Computed values

crystal, space group, system, functional, remark, result
amorphous In-Ga-Zn-O (In:Ga:Zn = 2:1:3), -, "O atom (bonded to 1 In, 1 Ga and 2 Zn; 3.87 Å from the defect) at interstitial H (charge -1; as a hydroxyl; nearest metals Zn at 2.4 Å, Ga at 2.4 Å, In at 2.6 Å, In at 2.8 Å and Zn at 3.0 Å)", r2SCAN, "such values missed their lab check; a learned potential made the glass; metals trap two of the electrons, and in HSE06 such forms are almost never as stable as charge +1", ¹⁷O NMR quadrupolar coupling parameter C_Q -2.09 MHz; asymmetry parameter of the nuclear quadrupole interaction 0.86
amorphous In-Ga-Zn-O (In:Ga:Zn = 1:3:2), -, "Zn atom (bonded to 5 O; 2.81 Å from the defect) at interstitial H (charge -1; as a hydroxyl; nearest metals Zn at 2.4 Å, Ga at 2.4 Å, In at 2.7 Å, Zn at 2.8 Å and Zn at 2.8 Å)", HSE06 on r²SCAN geometries, "such values missed their lab check; a learned potential made the glass; metals trap two of the electrons, and in HSE06 such forms are almost never as stable as charge +1", QCC C_Q for Zn-67 -21.9 MHz
baddeleyite-type HfO2, -, "Si_Hf-W_Hf pair, charge -2, spin 1, about C1 symmetry, nucleus: Hf with 7 O at 2.07 to 2.22 Å, 3.16 Å from the atom with the most spin", DD-PBE0 on HSE06 geometries, hardly checked against measurements for such a metal; may be spin-contaminated; the isotropic part lacks core polarization, isotropic hyperfine coupling constant of ¹⁷⁷Hf 11.2 MHz; dipolar ¹⁷⁷Hf hyperfine coupling constant T (A∥ = a_iso + 2T) 0.17 MHz
single Si atom on free-standing graphene with a divacancy whose 4 edge carbons are substituted by N, -, -, rev-vdW-DF2 on r²SCAN+rVV10 geometries, barely checked against measurements, "binding energy at the most stable site (relative to the free atom, positive if bound) 6.69 eV; energy of the deepest site relative to adsorption on the pristine sheet -6.00 eV"
Cl-terminated Si0.5Ge0.5(100)-(2×1) (one Cl per dimer atom), -, "one impact of a neutral 25 eV Ar atom, 0° incidence (along the normal), aimed 0.1 Å from the top Si atom, passing an Cl 1.9 Å above the top at 0.64 Å and an Si at the top at 0.10 Å, slab temperature 0 K", r²SCAN molecular dynamics, "not checked against measurements; one trajectory, not a mean", outgoing kinetic energy of the scattered argon projectile 0.32 eV; ratio of outgoing to incoming kinetic energy for scattered argon 1.3 %; Ar reflection angle (from the surface normal) 15 deg; angle between the incident and final velocities of the scattered Ar 165 deg; kinetic energy of the GeCl2 ejected from the front 1.09 eV; exit angle of the GeCl2 ejected from the front (from the normal) 14 degrees
Ge, Fd-3m, "Ge-site Pb at a perfect (undissociated) screw dislocation, Burgers vector 1/2⟨110⟩, line along ⟨110⟩, core structure: glide set, reconstructed with a double period, one defect per 16.1 Å of line", HSE06 on r²SCAN geometries, not checked against measurements; an electronic state is unsure, "thermodynamically stable defect charge state at the core, E_F at 48% of the band gap above the VBM 0.00 e; ground-state charge of the defect in bulk material away from the dislocation, Fermi level 48% of the gap above the valence band edge 0.00 e"
initially clean Mo(110) with 7.2 H atoms added per nm², -, "recoil ejection of Mo from the surface, one trajectory following a 8.211 eV push of Mo directly away from the surface along its normal, 10 Mo-Mo and 2 Mo-H bonds holding it, 1.11 Å beneath the uppermost atom, 0.84 nm² cell at 0 K", r²SCAN molecular dynamics, -, restoring force on the molybdenum atom at t = 139.39 fs 0.88 eV/Å; restoring force on the molybdenum atom at t = 178.99 fs 0.40 eV/Å
Nb_5 cluster on monolayer MoSe2, -, "lowest total energy among the structures sampled, no cluster-surface reaction", rev-vdW-DF2, the same calculation in r2SCAN+rVV10 missed its lab check; rests on an intact structure that is metastable against reacting with the surface, fragmentation energy into adsorbed clusters of 3 and 2 atoms 4.18 eV
inverse spinel Zn2SnO4, P4122, "Sc_Sn, under the most favourable growth conditions for the dopant, Δμ_Sc = -8.01 eV and Δμ_Sn = -3.41 eV relative to the elemental phases", r²SCAN with HSE06 band edges, not checked against measurements, defect formation energy of the +1 charge state for E_F at the valence band edge 1.41 eV; defect formation energy of the -1 charge state for E_F at the valence band edge 2.94 eV; formation energy with the Fermi level at midgap 1.31 eV
clean (111) surface of Cu2O, -, "surface Cu atom (bonded to 2 H and O, and to Si of the adsorbate; 0.3 Å below the adsorbate-free surface's top heavy atom) beside reacted SiH3(NiPr2) (split into C6H16NSi (on Cu and O) and H (on Cu)), θ = 0.81 nm⁻²", r²SCAN on r²SCAN+rVV10 geometries, "another termination may be more stable; the surface is metastable, as it has a lower form; includes a rearrangement of the slab; other products may be lower", "Bader charge on Cu in the ground state 0.43 e; net Bader charge of the core-ionized copper atom, core-hole charge included 0.98 e"
Ru(10-10) with 1.1 Cl/nm² on the terrace, -, "etch step *RuCl + *Cl → RuCl2(g) (the Ru is an adatom, and takes Cl from the terrace), 0.92 nm² supercell", transition-state theory on r²SCAN+rVV10, not checked against measurements; r2SCAN+rVV10's magnetism here may be an artefact; the products lie above the transition state; the saddle may be that of another motion, "base-10 logarithm of the rate constant over the barrier, in s⁻¹, at 25 °C 5.1; base-10 logarithm of the rate constant over the barrier, in s⁻¹, at 250 °C 8.4; base-10 logarithm of the rate constant over the barrier, in s⁻¹, at 600 °C 10.1"
reaction Rh(MeCp)(chd)* → Rh(MeCp)* + chd* on Rh(111) precovered with 10.2 H per nm², -, "1.57 nm² cell, chd: 1,3-cyclohexadiene", optB88-vdW//rev-vdW-DF2, the same calculation in rev-vdW-DF2 missed its lab check on clean surfaces' barriers; the saddle is mainly another motion than the bond's breaking; the clean surface's value is doubtful, "transition-state energy relative to that on the clean surface, both referenced to the gas phase 0.48 eV"